Compound & Functional & Remark & n-type Schottky barrier height [eV] & p-type Schottky barrier height [eV] \\
\hline
FeNi₃(100) on rhombohedral Al₂O₃(01-12), coincidence cell 2 & r2SCAN+rVV10 with HSE06 band edges & this method failed a lab check: a barrier's change between two metals on one substrate & 3.73 & 4.47 \\